Task: estimate the r²SCAN result for orthorhombic AlCu2 in Cmmm.
Answer: density of states within about 0.2 eV of the Fermi level 0.236 states/eV per atom

Q: What does r²SCAN give for monoclinic ordered Ge0.8Sn0.2 in C2/m?
A: The density of states within about 0.2 eV of the Fermi level is 0.014 states/eV per atom.